Calculated properties

Calculations on V_OH defect (one H inside an O vacancy) in a-In-Sn-Zn-O with In:Sn:Zn = 1:1:1 with DD-PBE0 (remark: a learned potential made the glass; not checked against measurements; leaves out levels buried in the valence band; some of its traps are shallow in r2SCAN, and may ionise in a larger cell) yield a site-to-site spread (SD) of the occupied defect Kohn-Sham eigenvalue, charge state -1 of 0.31 eV.

With r2SCAN ΔSCF on r2SCAN+rVV10 geometries, we obtain for an N atom (bonded to H and 2 C, and to Mo of the surface) of intact adsorbed HNEtMe on pristine molybdenum (110) substrate (adsorbed at a surface density of 0.89 × 10¹⁴ per cm²) (remark: not checked against measurements) a core-level N 1s binding-energy shift (relative to N bonded to H and 2 C in gaseous HNEtMe, after adding the adsorbate-free surface's work function) of -0.10 eV, an initial-state part of the N 1s shift (relative to N bonded to H and 2 C in gaseous HNEtMe, after adding the adsorbate-free surface's work function) of 2.79 eV and a final-state (screening) part of the N 1s shift (relative to N bonded to H and 2 C in gaseous HNEtMe, after adding the adsorbate-free surface's work function) of -2.89 eV.

With DFT (r2SCAN), we obtain for an O atom (bonded to 1 Ga and 3 Zn; 2.84 Å from the defect) at an O vacancy holding one H (charge +1; as H on metal; the missing O was bonded to 2 Ga and 2 Zn; nearest metals Zn at 1.7 Å, Ga at 1.9 Å, Ga at 2.3 Å, Zn at 2.4 Å and Ga at 3.4 Å) in amorphous 1:3:2 indium-gallium-zinc oxide (remark: such values missed their lab check; a learned potential made the glass) a nuclear quadrupole coupling constant C_Q of ¹⁷O of 3.22 MHz and an electric field gradient asymmetry parameter of 0.88.

With DD-r2SCAN + one-dimensional multiphonon theory with HSE06 coupling, we obtain for a Zn-on-Al substitution neighboring an interstitial H atom in sapphire (Al2O3) (overall spin moment 2 μB when the defect charge is +2, 1 μB when it is +1) (remark: it has rearranged away from the named sites; one vibration describes it poorly; the carrier changes its orbital on the way; from an extrapolated curve; such values missed their lab check badly, and real capture can be far faster) a hole trapping cross-section at 300 K, direct multiphonon mechanism, trap charge +1 before capture of 3.7e-18 cm².

Calculations on an In atom (bonded to 6 O at 2.13 to 2.26 Å) in amorphous In-Zn oxide (In:Zn = 1:3) (defect-free, quenched sample 5) with LAK on r2SCAN geometries (remark: such values missed their lab check, which had only other elements; a learned potential made the glass) yield a quadrupole coupling constant C_Q of ¹¹⁵In of -152 MHz.

With optB88-vdW on rev-vdW-DF2 geometries, we obtain for an ordered monolayer of the alkyne C8H6 (R-C≡CH → RCC* + ½ H2, R = phenyl) on pristine TiN(100) (3.74 molecules/nm², 1 per cell) (remark: not checked against measurements) a per-molecule reaction energy ΔE_r (from the uncoated surface and gaseous reactant, ΔE_r < 0 favorable) of -0.90 eV.

Calculations on one impact of a neutral 5 eV O atom on amorphous SiO2 with 1.4 free OH groups per nm² (incident along the normal, aimed at a point 0.1 Å from the highest Si atom, on a line that passes 1.28 Å from O at the top and 1.96 Å from H 0.1 Å above the top, slab at 0 K, at the moment of the greatest force on the projectile) with DFT (r2SCAN) (remark: not checked against measurements; one trajectory, not a mean; a learned potential made the glass) yield a P.E. w.r.t. the resting slab and a non-interacting projectile of 2.55 eV.

With r2SCAN+rVV10//rev-vdW-DF2, we obtain for the reaction Ru(tmm)(CO)3* → Ru(tmm)(CO)2* + CO* on Ru(10-15) precovered with 2.4 tmm per nm² (1.69 nm² cell, tmm: trimethylenemethane) (remark: the same calculation in rev-vdW-DF2 missed its lab check on clean surfaces' barriers) an E_TS − E(gas-phase reactant) of -3.88 eV.

Calculations on Zn2SnO4 (P4122) with Al on 3.12% of the Zn sites (7.7×10²⁰ cm⁻³) (periodic array of neutral dopants, site beside 6 O, at the undoped r2SCAN lattice, no spin-orbit coupling) with TASK on r2SCAN geometries (remark: the same calculation in HSE06 missed its lab check) yield a calculated carrier-induced bandgap shift at matched electron density (undoped host, uniform neutralising background) of -0.028 eV, an absorption-edge blueshift for the pristine host with as many added electrons and a uniform compensating background of 0.858 eV, an optical effective mass of the undoped host with the same number of electrons added in a jellium background of 0.414 m0 and a Drude plasma frequency of the pristine host with the same electron concentration and a uniform compensating background of 1.60 eV.

Calculations on CH2CHCH2(ads) → CH2CHCH(ads) + H(ads) on RhSi(011) (MnP structure, b < a < c), Si termination, Si precoverage 10.1 nm⁻² (slab cell with a surface area of 1.58 nm²) with RPBE//rev-vdW-DF2 (remark: the surface itself rearranges; an adsorbed state may be short-lived; the search may have missed a lower arrangement of the layer) yield an energy barrier for the surface reaction from the adsorbed initial state of 1.82 eV.

With HSE06 on r2SCAN geometries, we obtain for the W knock-on in WS2 (2H polytype, 6-fold S-coordinated, 150-atom supercell at 0 K, r2SCAN+rVV10 lattice constants, recoil ~3° off a bond axis, pointing towards that neighbour, 3° from the nearest bond direction, 130° from the c axis, impact parameter 0.1 Å to the S atom 2.4 Å ahead, single trajectory at a 27.1 eV recoil) (remark: not checked against measurements) a trajectory's peak potential energy above that of the defect-free crystal of 22.49 eV.

Calculations on Sn on Sb's site in Al2SbAs (P-4m2) (an ordered alloy) with r2SCAN+rVV10 with HSE06 band edges (remark: not converged with the cell's size; spin-orbit coupling matters here, and is left out; this method missed its lab check) yield a trap level E_t − E_v (+1/0) of 0.12 eV and a trap depth E_c − E_t (+1/0) of 1.21 eV.

Calculations on a substitutional N impurity neighboring a substitutional Se impurity in Si-I (charge 0, spin 1/2, about C3v symmetry, nucleus: Si with 4 Si at 2.36 Å, 4.45 Å from the atom with the most spin, mean of 3 alike) with hybrid DFT (HSE06) (remark: the cell is far too small for this state; sensitive to the k-mesh; the isotropic part lacks core polarization) yield a ²⁹Si principal hyperfine coupling constant (smallest in magnitude) of -14.7 MHz, an intermediate-magnitude principal value of the ²⁹Si hyperfine tensor of -14.9 MHz and a largest-magnitude principal value of the ²⁹Si hyperfine tensor of -14.9 MHz.

Calculations on a vacant Si site near the boundary between Al2O3 and a Si(001) substrate (0.2 Å into the Si from interface 1, the upper (001) face of Si against Al2O3, at a site bonded to 2 O + 2 Si, Fermi level at the VBM of Si, against Si) with hybrid DFT (HSE06) (remark: one site in one model; includes a wider rearrangement of the stack; its rebonding leaves an atom further out short of a bond; not checked against measurements) yield a formation energy for a defect charge of 0 of 0.97 eV.

With RPBE, we obtain for Sn_5 cluster adsorbed on Rh(111) (no chemical reaction with the support) (remark: the same calculation in r2SCAN+rVV10 missed its lab check; the program warned about an electronic state) an E(heaped or upright) − E(flat-lying) of 1.59 eV.

With hybrid DFT (HSE06), we obtain for S on O's site next to interstitial Cu in monoclinic HfO2 (P21/c) (charge +2, spin 1/2, on the O site with 3 Hf at a mean 2.08 Å, about C1 symmetry, nucleus: S with 1 Cu at 2.25 Å and 3 Hf at 2.40 to 2.49 Å, part of the defect, 2.25 Å from the atom with the most spin) a ³³S nuclear quadrupole coupling constant of -17.3 MHz, an asymmetry parameter η of 0.36, a Voronoi atomic spin population ρ of 0.134 electrons, a PAW-sphere s spin population of the atom of 0.004 electrons, a site-projected net spin of p character (PAW sphere) of 0.093 electrons and an atomic d spin population ρ_d (PAW sphere) of -0.002 electrons.

Calculations on (Sr, Nb) co-doped monoclinic HfO2 (P21/c) with 3.12% Sr and 6.25% Nb on the cation sites (fully relaxed, single Hf29Nb2SrO64 SQS) with HSE06 on r2SCAN+rVV10 geometries (remark: not checked against measurements) yield a highest occupied electronic level measured from that of the polar Pca2_1 structure, with energies lined up at the anions of -0.02 eV and a conduction band minimum relative to that of the polar Pca21 phase (aligned at the anions) of 0.00 eV.

With r2SCAN ΔSCF on r2SCAN+rVV10 geometries, we obtain for a Si atom (bonded to 3 H and N, and to O of the surface) of intact adsorbed SiH3(NiPr2) on bare monoclinic ZrO2(-111) (coverage 0.75 per nm²) (remark: not checked against measurements) a Si 2p3/2 BE shift from the gas-phase SiH3(NiPr2) value for Si with bonds to 3 H and N of -0.54 eV, an initial-state Si 2p3/2 core-level binding-energy shift (reference: Si bonded to 3 H and N in gaseous SiH3(NiPr2)) of 1.01 eV and a ΔE_FS(Si 2p3/2) vs. Si(3 H, N) in SiH3(NiPr2)(g) of -1.55 eV.

With HSE06 on r2SCAN geometries, we obtain for an O atom (bonded to 3 Ga; 3.58 Å from the defect) at interstitial H (charge +1; as a hydroxyl; nearest metals Ga at 2.4 Å, Ga at 2.5 Å, Ga at 2.9 Å, In at 3.0 Å and Ga at 3.1 Å) in a-In-Ga-O (cation ratio In:Ga = 1:5) (remark: such values missed their lab check; a learned potential made the glass; includes a lasting rearrangement of the glass) a nuclear quadrupole coupling constant C_Q of ¹⁷O of 4.53 MHz.

Calculations on Eu-doped, O-deficient tetragonal HfO2 (P42/nmc) with Eu on 18.8% of cation sites and compensating vacancies on 4.69% of O sites (fully relaxed, single Hf26Eu6O61 SQS) with hybrid DFT (HSE06) (remark: not checked against measurements; the tetragonal cell is distorted, and is tetragonal only on average; nearer to cubic than to tetragonal) yield a ⟨ε_∞⟩ of 4.31.

With r2SCAN+rVV10, we obtain for initially clean ZrN(100) with 4.8 nm⁻² of N replaced, each by 2 O (0.84 nm² slab cell) (remark: a rebuilt layer, which a real surface needn't reach) a mean Bader charge before the modification, lifted surface Zr bonded to 3 O of the added atoms of 2.00 e, a Bader charge after modification (mean), lifted surface Zr bonded to 3 added O of 2.46 e, a mean intact Zr–N back-bond length prior to modification for a raised surface Zr atom that binds 3 added O of 2.293 angstrom and a final mean length of the Zr–N back bonds that survive modification, for surface Zr lifted and bonded to 3 added O of 2.109 angstrom.

With RPBE-D3//r2SCAN+rVV10, we obtain for CH4/β-Si3N4(10-10) with 4.5 NH2 and 4.5 NH per nm² (non-dissociative adsorption, θ = 0.76 nm⁻²) (remark: not checked against measurements) an adsorption energy, defined as E(adsorbate/surface) − E(surface) − E(free adsorbate) of -0.23 eV.

Calculations on an adlayer of atomic Al on Al/Cu-terminated η2-CuAl(001) (axes b < c < a) (slab cell with a surface area of 1.23 nm²) with rev-vdW-DF2 yield a WF at 6.5 per nm² of 4.21 eV, a layer-averaged Bader charge of the adsorbates at a surface density of 6.5 nm⁻² of 0.24 e, a WF at 8.1 per nm² of 4.19 eV, a layer-averaged Bader charge of the adsorbates at a surface density of 8.1 nm⁻² of 0.24 e, a WF at 10.6 per nm² of 4.23 eV and a layer-averaged Bader charge of the adsorbates at a surface density of 10.6 nm⁻² of 0.18 e.

Calculations on Y-substituted polar orthorhombic HfO2 with Y on 6.25% of cation sites and 1.56% of the O sites vacant to compensate it (+1% biaxially strained (111) film, disorder represented by a single Hf30Y2O63 SQS, concerted polarization flip, polar and spacer layers exchanging roles) with DFT-PBEsol (remark: not checked against measurements) yield an E_reversed − E_initial (dopants fixed in place) of 13.7 meV per formula unit and a ½ΔP on switching, c-axis component of 46.6 μC cm⁻².

Calculations on N on O's site near the interface of amorphous HfO2 on amorphous InGa3Zn2O8 (2.3 Å into the amorphous InGa3Zn2O8 from interface 1, at a site bonded to 2 Ga + 1 In) with hybrid DFT (HSE06) (remark: one site in one model; includes a wider rearrangement of the stack; not converged with the cell's size; its depth differs with its charge; this method missed its lab check; includes rebonding) yield an E − E_V of amorphous InGa3Zn2O8 for the vertical +5 → +4 transition of 2.68 eV, a Franck-Condon relaxation energy in charge state +4 after the vertical transition from +5 of 1.68 eV and a ΔQ (+5/+4) of 4.9 amu^½ Å.

With optB88-vdW//rev-vdW-DF2, we obtain for the reaction Ir(hfac)(CO)2* → Ir(CO)2* + hfac* on Ir(111) precovered with 5.6 NH per nm² (1.61 nm² cell, hfac: hexafluoroacetylacetonate) (remark: the same calculation in rev-vdW-DF2 missed its lab check on clean surfaces' barriers; the layer has a lower arrangement that the search missed; the barrier may be too high, as the path starts above the reactants' lowest state; counts from the reactant's rearranged layer; the top may be too high, as its layer is in a higher form than the reactant's; the search may have missed a lower arrangement of the layer; the clean surface's value is doubtful) a transition-state energy relative to that on the clean surface, both referenced to the gas phase of 0.86 eV.

Calculations on solid Al2(OSiMe3)2Cl4 (molecular crystal, space group P21/c, 2 formula units per primitive cell) with rev-vdW-DF2 (remark: this method missed its lab check on differences between like compounds; melting and decomposition are ignored; this method overstates metal-organics' vapor pressures, on average over tenfold; this functional's sublimation energies depend on the pseudopotentials) yield a decadic logarithm of the saturation pressure p_sat in Pa at 25 °C of -1.8, a decadic logarithm of the saturation pressure p_sat in Pa at 50 °C of -0.3 and a decadic logarithm of the saturation pressure p_sat in Pa at 100 °C of 2.0.

With r2SCAN on HSE06 geometries, we obtain for a vacancy of O in ZrSiO4 (I41/amd) (charge +1, spin 1/2, about Cs symmetry, nucleus: O with 1 Si at 1.63 Å and 2 Zr at 2.16 to 2.23 Å, 3.51 Å from the atom with the most spin, mean of 2 alike) (remark: this charge is never the stable one) a nuclear quadrupole coupling constant of ¹⁷O of -2.27 MHz and a Voronoi atomic spin population ρ of 0.025 electrons.

Calculations on a La-on-Zn substitution in rhombohedral ZnInGaO4 (R3m) (ordered approximant, net defect charge +1 e, 1×10²⁶ defects/m³, e-ph scattering omitted) with HSE06 (partly with r2SCAN force constants) + T-matrix and Boltzmann transport (remark: the same calculation in r2SCAN missed its lab check on dopants that give free carriers; the defect's scattering is probably a little low; the real, disordered material conducts heat much less well) yield a κ_L ∥ c at 300 K of 10.6 W/mK.

With RPBE//rev-vdW-DF2, we obtain for an OH adsorbate on Si-terminated Mo3Si(110) bearing 17.7 O atoms nm⁻² (slab cell with a surface area of 1.35 nm²) (remark: the same calculation in rev-vdW-DF2 missed its lab check on clean surfaces; the surface itself rearranges; the layer rearranges into a lower form than its reference; the layer has a lower arrangement that the search missed; may include a further rebuilding of the surface) a formation energy with H2O(g) and H2(g) as reference states of -2.35 eV and a change in adsorption energy relative to the clean surface (positive = weaker binding) of -1.82 eV.

Calculations on the aqueous cleavage of the Ge-O bond of Ge(GeH3)(OH)2-OGeH3 (a cluster model of germanium's native oxide) by F⁻ (explicit solvation by 3 further H2O, 1 mol dm⁻³ etchant, by an associative mechanism) with ωB97M-V/C-PCM//B3LYP-D4 (remark: this method missed its lab check; the change with temperature is unreliable) yield a log₁₀(k_TST/s⁻¹) per bond (80 °C, [etchant] = 1 M) of 2.1.

With RPBE on r2SCAN geometries, we obtain for an extra V atom in amorphous Ta39Al14N47 (relaxed from the largest voids, mean over sites) (remark: not checked against measurements; a learned potential made the glass) a solution energy referenced to bulk V of 1.09 eV.